Calculated properties

CuSbF₆ (Fm-3m, cubic) was studied in r2SCAN-L, where its density of states N(E) averaged over approximately EF ± 0.4 eV equals 0.334 states/eV per atom, its electron spin polarization in an energy window around EF equals -32.24 % and its highest spin magnetic moment among all atomic sites equals 0.120 μ_B.
Within HSE, Fe5MnCoNi5 (Cm) is found to have a density of states N(E) averaged over approximately EF ± 0.4 eV of 0.287 states/eV per atom, an electron spin polarization in an energy window around EF of -28.40 % and a highest spin magnetic moment among all atomic sites of 3.758 μ_B.